Computed values

Within ωB97M-V/C-PCM//B3LYP-D4, the cleavage of the Si–C bond in Si(OH)3-CH2SiH3 (model cluster for SiC or SiCO) by aqueous F⁻ (no further explicit waters, etchant at 1 mol/L, associative path) (remark: this method missed its lab check; with so few waters the separated reactants lie too high, so the etchant seems too reactive) is found to have a G_rel of the reactant complex (RC) at 25 °C, with the infinitely separated reactants set to zero of -33.0 kJ/mol, a ΔG of TS1 for Si-F bond formation at 25 °C with respect to the separate reactants of -9.4 kJ/mol, a ΔGIM relative to the sum of the isolated reactants (adduct intermediate, T = 25 °C) of -26.6 kJ/mol, a ΔG(isolated reactants → transition state 2) for Si–C cleavage accompanied by H transfer at 25 °C of 50.6 kJ/mol and a Gibbs energy ΔG of the post-reactive complex relative to the reactants at infinite separation (25 °C) of -91.5 kJ/mol.